PBEsol on r2SCAN+rVV10 geometries gives a free-standing (101) film of 6 cation layers cut from tetragonal (P42/nmc) ZrO2 (indexed on a 3.6 × 3.6 × 5.2 Å cell, with 2 H2O taken up on each face, doped with 1 Al for Zr and 1 interstitial H per 45 Å² cell, dopants in the outermost cation layer) (remark: the same calculation in r2SCAN+rVV10 missed its lab check; the doped film is only metastable with the dopants in the middle) a segregation energy from the film's middle (negative if favorable) of -1.681 eV per Al.